Calculated properties

With PBE0-D3(BJ)/SMD//B3LYP-D4, we obtain for Si–N bond cleavage in water of the SiRN model cluster Si(SiH3)2(NH2)–NHSiH3 by H3PO4 (explicit solvation by 3 further H2O, 1 mol dm⁻³ etchant, by an associative mechanism) (remark: this method missed its lab check) a free energy of the pre-reaction complex with respect to the isolated reactants at 25 °C of -6.9 kJ/mol, a ΔG for forming the first intermediate, an adduct, from the separate reactants at 25 °C of -17.5 kJ/mol, a Gibbs free energy change from the isolated reactants to the second transition state (hydrogen transfer) at 25 °C of -11.0 kJ/mol, a free energy of intermediate 2 (an adduct) with respect to the isolated reactants at 25 °C of -28.1 kJ/mol and a G(product complex) − G(separated reactants) at 25 °C of -23.6 kJ/mol.

With ωB97M-V//r²SCAN+rVV10, we obtain for the reaction Ge2H6(g) + Cl* → GeH3* + GeH3Cl(g) (exchange with a surface group; the two bonds swap partners) at a surface Ge atom on Cl-covered Ge(001)-2×1 (2.56 nm² cell) (remark: not checked against measurements; a higher saddle may lie on the way; the saddle covers only a later part of the step; the saddle covers only part of the step) a reverse barrier from the adsorbed products of 2.51 eV.

With binary-encounter-Bethe (BEB) theory on G0W0 levels//ωB97X-D3(BJ), we obtain for gaseous TaF4(SMe) (name: tetrafluoro(methanethiolato)tantalum) (remark: not checked against measurements) a total electron-impact ionization cross section Q_ion(12 eV) of 0.296 Å², a total electron-impact ionization cross section Q_ion(15 eV) of 1.12 Å², a total electron-impact ionization cross section Q_ion(20 eV) of 3.84 Å², a total electron-impact ionization cross section Q_ion(30 eV) of 8.53 Å², a total electron-impact ionization cross section Q_ion(50 eV) of 12.9 Å² and a total electron-impact ionization cross section Q_ion(70 eV) of 14.4 Å².

With HSE06, we obtain for the W–Lu complex (WHf–LuHf) in baddeleyite-type hafnium(IV) oxide (charge 0, spin 1/2, about C1 symmetry, nucleus: Hf with 7 O at 2.04 to 2.32 Å, 3.41 Å from the atom with the most spin) (remark: hardly checked against measurements for such a metal; the isotropic part lacks core polarization) an A_iso(¹⁷⁷Hf) of 7.05 MHz and a dipolar ¹⁷⁷Hf hyperfine coupling constant T (A∥ = a_iso + 2T) of 0.76 MHz.

With PBEsol ΔSCF on r²SCAN+rVV10 geometries, we obtain for an I atom (bonded to Ti, and to 3 Ir of the surface) of intact adsorbed TiI4 on pristine iridium (111) substrate (coverage 0.98 × 10¹⁴ cm⁻²) (remark: its lab check passed, but had no case like this; partly dissociated, with a bond stretched by over 18%; at best metastable, as a reacted form is lower) an I 3d5/2 BE (vs. E_F, one-point calibration to experiment) of 619.89 eV.

Calculations on La-site Zn (ZnLa) in hexagonal lanthanum sesquioxide (charge -2, spin 1/2, about Cs symmetry, nucleus: Zn with 3 O at 2.13 to 2.14 Å, part of the defect and with the most spin) with PBEsol on HSE06 geometries (remark: this charge is never the stable one) yield a ⁶⁷Zn quadrupolar coupling constant C_Q of 10.6 MHz and a Voronoi spin population of the atom of 0.426 electrons.

Calculations on a Zn atom (bonded to 3 O; to 4 O without the defect; 2.74 Å from the defect) at an O vacancy holding two H (charge +2; as one H on metal and a hydroxyl; the missing O was bonded to 4 Zn; nearest metals Zn at 1.8 Å, Zn at 2.1 Å, Zn at 2.7 Å, Zn at 2.9 Å and Ga at 3.5 Å) in a-InGaZnO (In:Ga:Zn = 1:3:6) with LAK on r²SCAN geometries (remark: such values missed their lab check; a learned potential made the glass) yield a ⁶⁷Zn C_Q of 51.4 MHz.

Calculations on a Ga atom (with a share of the trapped electrons; neighbours O at 1.90, 1.97, 1.97 and 2.00 Å; nearest metal Ga at 2.91 Å; 1.83 Å from the defect) at an O vacancy (charge 0; the missing O was bonded to 1 In and 2 Ga; nearest metals In at 1.6 Å, Ga at 1.8 Å, Ga at 2.1 Å, In at 2.9 Å and In at 3.6 Å) in a-InGaZnO (In:Ga:Zn = 2:3:1) with LAK ΔSCF on r²SCAN geometries (remark: not checked against measurements; a learned potential made the glass) yield a XPS chemical shift ΔE_b of the Ga 2p level relative to its mean in the defect-free film of -0.39 eV.

Calculations on 4-layer GaSe with AbbA BccB CbbC BaaB stacking (atomic planes listed from the bottom, A/B/C for anions and a/b/c for cations) with r²SCAN+rVV10 (remark: not checked against measurements) yield a valence band edge E_v relative to the upper vacuum level (at fractional position 0.07 along the line from Γ to K) of -5.517 eV, a share of the VBM partial charge density in layer 1 from the bottom of 14 %, a share of the VBM partial charge density in layer 2 from the bottom of 35 %, a share of the VBM partial charge density in layer 3 from the bottom of 36 %, a share of the VBM partial charge density in layer 4 from the bottom of 15 % and a conduction band minimum at Γ relative to the top vacuum level of -3.797 eV.

With HSE06, we obtain for the La–Ge complex (LaAl–GeAl) in sapphire (aluminum(III) oxide) (lowest-energy configuration for each charge state) (remark: not checked against measurements) a lowest diagonal component of the elastic dipole tensor in its principal axes, for charge state +1 and a Fermi level at the valence band edge (positive if it swells the crystal) of 25.1 eV, an intermediate principal value of the elastic dipole tensor (positive = expansive) for charge state +1, Fermi level at the VBM of 33.8 eV and a largest elastic dipole eigenvalue at charge +1, Fermi energy at the valence-band maximum (positive if the lattice expands) of 33.8 eV.

Calculations on Ga on Sb's site next to interstitial H in zinc-blende GaSb (F-43m) (charge -1, atom: Ga with 1 H at 1.71 Å and 3 Ga at 2.42 Å, part of the defect) with HSE06 ΔSCF on r²SCAN geometries (remark: such values missed their lab check, which had only other elements; one k-point can split like atoms by about 0.3 eV) yield a Ga 2p core-level shift (CLS) referenced to the ideal bulk crystal of -1.06 eV.

Calculations on Al on Si's site next to a vacancy of O in ZrSiO4 (I41/amd) (charge 0, spin 1/2, about Cs symmetry, nucleus: Si with 4 O at 1.63 to 1.65 Å, 5.51 Å from the atom with the most spin) with DD-PBE0 on HSE06 geometries yield a Voronoi spin population of the atom of 0.004 electrons.

Calculations on an In atom (with a share of the trapped electrons; neighbours O at 2.13 and 2.17 Å; nearest metal Ga at 2.98 Å; 1.79 Å from the defect) at an O vacancy (charge 0; the missing O was bonded to 2 In and 2 Ga; nearest metals In at 1.8 Å, Ga at 2.1 Å, Ga at 2.1 Å, In at 2.6 Å and Ga at 3.3 Å) in non-crystalline In-Ga oxide of metal composition In:Ga = 1:2 with LAK on r²SCAN geometries (remark: such values missed their lab check, which had only other elements; a learned potential made the glass) yield an indium-115 quadrupolar coupling C_Q of -488 MHz and an electric field gradient asymmetry parameter of 0.76.

With HSE06 (relaxed in HSE06), we obtain for fluorine incorporated in place of oxygen in an amorphous In-Zn-O network (In-to-Zn ratio of 1 to 2) (O site originally coordinated by Zn (1.88 Å) and two In (2.03 and 2.05 Å)) (remark: a learned potential made the glass; not checked against measurements; one site in one model) a Fermi level, counted upwards from the conduction band minimum, at which the ion takes two electrons and parts into a neutral O vacancy and a distant ion (charge +1) of 0.36 eV.

With r2SCAN, we obtain for Cd-doped GaSb (F-43m, 6.25% of Ga sites substituted, 1.1×10²¹ cm⁻³) (without spin-orbit coupling, r2SCAN+rVV10 cell size and shape kept as before doping, periodically spaced neutral dopants) (remark: the same calculation in HSE06 missed its lab check) a computed change in E_g on adding as many holes to the undoped host in jellium of 0.001 eV, a blue shift of the absorption edge of the undoped host at the same hole concentration in jellium of 0.710 eV, an optical effective mass m*_opt of the dopant-free host with as many holes and a uniform neutralizing background of 0.350 m₀ and an unscreened plasma energy of the undoped host at the same hole concentration with a jellium background of 2.08 eV.

With ωB97M-V/C-PCM//B3LYP-D4 with no outer waters, we obtain for the formation of [In(C3H4N2)3(H2O)3]³⁺ from [In(C3H4N2)2(H2O)4]³⁺ and C3H4N2 in water with loss of H2O (ligand, in any protonation state: imidazole) (remark: the same calculation in ωB97M-V/SMD missed its lab check) a decadic logarithm of the complexation constant at 25 °C of 10.5.

With HSE06 on r²SCAN geometries, we obtain for Ni_Si substitutional defect at a 90° Shockley partial with C core in carborundum (F-43m) (Burgers vector 1/6⟨112⟩, line along ⟨110⟩, glide plane (111), core structure: glide set, with the double-period reconstruction, one defect per 12.3 Å of line) (remark: not checked against measurements) a lowest-formation-energy charge state in the dislocation core, E_F at midgap of 0.00 e, a most stable charge state in the bulk with the Fermi level at mid-gap of -1 e, a Fermi level above the bulk VBM at which the defect at the core changes between charge states 0 and -1 of 1.17 eV, a +2/+1 charge-state transition energy in the bulk crystal, away from the dislocation, referenced to the bulk valence band edge of 0.06 eV, a +1/0 charge-state transition energy in the bulk crystal, away from the dislocation, referenced to the bulk valence band edge of 0.50 eV and a 0/-1 charge-state transition energy in the bulk crystal, away from the dislocation, referenced to the bulk valence band edge of 0.92 eV.

Calculations on the gas-phase reaction W(CH3)4(NH2)2 + NH3 → W(CH3)3(NH2)3 + CH4 with transition-state theory with Eckart tunneling on ωB97M-V//ωB97X-D3(BJ) (remark: this method missed its lab check on rates) yield a base-10 logarithm of the limiting high-pressure rate constant k_∞ in cm³ molecule⁻¹ s⁻¹ at 100 °C of -23.1, a base-10 logarithm of the limiting high-pressure rate constant k_∞ in cm³ molecule⁻¹ s⁻¹ at 200 °C of -21.4, a base-10 logarithm of the limiting high-pressure rate constant k_∞ in cm³ molecule⁻¹ s⁻¹ at 300 °C of -20.1 and a base-10 logarithm of the limiting high-pressure rate constant k_∞ in cm³ molecule⁻¹ s⁻¹ at 400 °C of -19.2.

Calculations on an In atom (bonded to 4 O at 2.04 to 2.20 Å and 2 F at 2.30 to 2.37 Å; bonded to the added F; 4.4 Å into the amorphous In2O3 from the interface) at an O vacancy with added 2 F (charge 0; 5.5 Å into the amorphous In2O3 from the interface) in a stack of a-HfO2/a-In2O3 stack with r²SCAN ΔSCF on HSE06 geometries (remark: atoms' shifts narrowly missed their lab check; one small model of the interface; includes a wider rearrangement of the stack) yield an In 3d core-level shift (CLS) referenced to the same atom in the defect-free cell of 0.30 eV.

With r²SCAN+rVV10//rev-vdW-DF2, we obtain for H2O(ad) → OH(ad) + H(ad) on Cp/Mo(321) (Cp precoverage 2.4 × 10¹⁴ cm⁻²) (surface cell area 1.67 nm²) (remark: not checked against measurements; the layer rearranges into a lower form than its reference; the layer has a lower arrangement that the search missed) a reaction energy relative to isolated adsorbed species, without coadsorbate interactions of -1.87 eV.

Calculations on an ordered alloy formed by replacing 1 out of every 8 N atoms with O in aluminium nitride (P63mc) (Al8N7O on the wurtzite lattice, uncharged Cm cell, pure shear on (10-10) toward [-12-10], all other stresses held at zero) with r2SCAN (remark: the cell distorts with no load, and only one orientation of that was followed) yield a deformation energy (21% strain in shear) of 141.8 meV/atom, a deformation energy (22.6% strain in shear) of 160.8 meV/atom and a deformation energy (24.5% strain in shear) of 183.2 meV/atom.

With r²SCAN-D4//ωB97X-D3(BJ), we obtain for the exchange reaction ZrH3Cl(g) + BH3(g) → ZrH4(g) + BH2Cl(g) (remark: not checked against measurements) a ΔH_rxn at 298 K of 127.5 kJ/mol.

With harmonic transition-state theory on RPBE//rev-vdW-DF2, we obtain for the CH3C(CH2)NC(CH2)NC(CH3)CH3* → CH3C(CH2)NC(CH2)NC(CH2)CH3* + H* step on a η2-CuAl(001) slab with Al/Cu termination, Miller indices referred to axes b < c < a a log10 k_f(200 °C) in s⁻¹ of 5.3, a log10 k_f(300 °C) in s⁻¹ of 6.8, a log10 k_f(400 °C) in s⁻¹ of 7.8 and a log10 of the reverse rate constant in s⁻¹ at 300 °C, per site at unit coverages of 5.2.

Calculations on Pt on Zr's site in HfZrO4 (Cmmm) with HSE06 (remark: a charge may not be stable) yield a zero-phonon line (ZPL) for hole capture at q = -1 of 3.34 eV, a reorganisation energy λ for hole capture by a centre of charge -1 of 1.67 eV, a mean phonon energy ħω for hole capture at q = -1 of 59 meV, a lower bound on the Huang–Rhys factor S for hole capture in charge state -1 of 28.2, a classical NMP hole-capture barrier (initial charge state -1) of 0.42 eV and a PL peak position for radiative hole capture by the -1 charge state of 1.67 eV.

With transition-state theory with Eckart tunneling on PBE0-D3(BJ)//ωB97X-D3(BJ), we obtain for the gas-phase addition WOF4 + SiCl(CH3)3 → W(Si(CH3)3(O))ClF4 (remark: not checked against measurements; may be far slower at low pressure) a base-10 logarithm of the limiting high-pressure rate constant k_∞ in cm³ molecule⁻¹ s⁻¹ at 100 °C of -26.9, a base-10 logarithm of the limiting high-pressure rate constant k_∞ in cm³ molecule⁻¹ s⁻¹ at 200 °C of -24.5, a base-10 logarithm of the limiting high-pressure rate constant k_∞ in cm³ molecule⁻¹ s⁻¹ at 300 °C of -22.9 and a base-10 logarithm of the limiting high-pressure rate constant k_∞ in cm³ molecule⁻¹ s⁻¹ at 400 °C of -21.7.

With PBEsol on r²SCAN geometries, we obtain for substitutional Cu on the Nb site in amorphous NbN (site-averaged) (remark: not checked against measurements; a learned potential made the glass; some hops differ from the host atom's; only 1 site gave a value; sites were chosen for an easy hop of the host's atom) a binding energy of the solute–V_Nb pair at neighbouring sites (positive = bound) of -0.16 eV.

With r²SCAN+rVV10, we obtain for the etch step (*O)SiF2(CH3) + H2O(g) → *OH + SiF2(CH3)(OH)(g) (H2O breaking the last Si-O back bond) on (101)-oriented α-cristobalite SiO2 with 4.9 single surface silanol groups per square nanometer (1.63 nm² surface cell) a Si-O distance at the transition state (a bond that the reaction forms) of 1.79 Å, a O-H distance at the transition state (a bond that the reaction forms) of 1.32 Å, an oxygen–hydrogen separation in the transition state for the bond that breaks of 1.11 Å, a silicon–oxygen separation in the transition state for the bond that breaks of 2.03 Å and a lower limit on the imaginary-mode frequency ν_i at the saddle point of 522 cm^-1.

With r2SCAN, we obtain for an N vacancy near the interface of Si3N4 on the polar faces of Al0.25Ga0.75N (3.4 Å into the amorphous Si3N4 from interface 1, the metal face, (0001), of Al0.25Ga0.75N against Si3N4, total charge +1, reaction: the N vacancy + H2 → 2 H on its cations) (remark: one path at one site in one model; only H's modes are counted; not checked against measurements) a ZPE(TS) − ZPE(initial state), H isotope of 0.004 eV, a zero-point energy of the transition state minus that of the reactant state, with deuterium of 0.003 eV, a ΔZPE of the reverse barrier with hydrogen of -0.060 eV, a zero-point contribution to the barrier of the back reaction with deuterium of -0.042 eV, a ΔZPE of reaction for H of 0.064 eV and a reaction ZPE change, products minus reactants, with D of 0.045 eV.

Calculations on the reaction Ni(tmeda)Cl2* → NiCl2* + tmeda* on Al/Ni-terminated NiAl(110) precovered with 7.3 CH3 per nm² (1.64 nm² cell, tmeda: tetramethylethylenediamine) with optB88-vdW//rev-vdW-DF2 (remark: the same calculation in rev-vdW-DF2 missed its lab check on clean surfaces' barriers; DFT didn't follow the whole path) yield an E_TS − E_IS, with the adsorbed reactant as initial state of 0.83 eV.

With r2SCAN, we obtain for an O interstitial (O_i) in beta-gallium sesquioxide (C2/m) (spin state with total moment 1 μB for defect charge -1 and 0 μB for defect charge -2, metastable form of the defect at charge -2) (remark: one charge is never the lowest (negative U); a lower electronic state was found; the carrier changes its orbital on the way; such barriers missed their lab check, and real ones can be far lower) a classical electron capture barrier at charge -1 from the configuration coordinate diagram of 0.22 eV and a Marcus barrier for electron capture in charge state -1 of 0.14 eV.

Calculations on Zn-site Ag (AgZn) in sphalerite (zinc monosulfide) (charge -1, atom: S with 3 Zn at 2.28 Å and 1 Ag at 2.49 Å, 2.5 Å from the defect) with r2SCAN yield a QTAIM atomic charge of S in the ground state of -0.91 e and a Bader charge difference Δq of S (defective minus pristine crystal) of 0.03 e.

Calculations on an O atom (bonded to 3 Ga; 3.26 Å from the defect) at an O vacancy (charge 0; the missing O was bonded to 1 In, 1 Ga and 1 Zn; nearest metals Ga at 1.5 Å, In at 1.8 Å, Zn at 2.5 Å, Ga at 3.3 Å and Ga at 3.5 Å) in a-InGaZnO (In:Ga:Zn = 1:4:1) with r2SCAN (remark: not checked against measurements; a learned potential made the glass; with the core hole its sign may differ) yield an initial-state chemical shift of the O 1s binding energy from its mean in the defect-free film of 0.21 eV and an O 1s BE shift (initial state only, same atom, defective minus pristine) of -0.12 eV.